## HfO2 in Pca21, no. 29, La at the Hf position, charge 0, spin 1/2, about C1 symmetry, nucleus: Hf with 7 O at 2.03 to 2.27 Å, 4.01 Å from the atom with the most spin
PBEsol on HSE06 geometries results
remark: a lower, rearranged state exists; the electron may be partly the host's own; the isotropic part lacks core polarization
isotropic hyperfine coupling constant of ¹⁷⁷Hf: 6.70 MHz
¹⁷⁷Hf anisotropic hyperfine parameter b (A∥ = a + 2b): 5.18 MHz